DFT results

Compound  Space group  System  Functional  Remark  Result
NiB32As32  P-43m, cubic  H interstitial  the study of a defect in DD-RSH-CAM (with r2SCAN's lattice and size correction)  -  formation energy of interstitial H⁺ at the valence-band top, from H2 gas, by DD-RSH-CAM 1.37 eV
Ga23SbB8N32  P1, triclinic  -  HSE06  -  net magnetic moment 0.00 μB per atom
Sr6Ru5O18  P3, trigonal  -  r2SCAN  -  density 5.86 g/cm³; energy above competing phases 16 meV/atom; cohesive energy 5.28 eV/atom
TlFe(CO3)(SeO3)  R3, rhombohedral  (0001) slab  r2SCAN+U+rVV10  may be polar  surface energy 0.43 J/m²
FeNi2Pd3  Cmmm, orthorhombic  -  r2SCAN  -  largest atomic moment 3.46 μB; magnetisation 0.90 T; size of the spin polarisation at Fermi level 58 %; lead of parallel spins over the best other order 58 meV per magnetic atom
Cu2PoO4  I41/a, tetragonal  -  r2SCAN+U+rVV10  -  density 8.51 g/cm³; energy above competing phases -12 meV/atom
YPd4Cu  I4/mmm, tetragonal  -  r2SCAN  -  shear modulus 54 GPa; Young's modulus 145 GPa
Cd27Te19Se8  F-43m, cubic  -  r2SCAN+rVV10  -  density 5.71 g/cm³; energy above competing phases 58 meV/atom; cohesive energy 2.47 eV/atom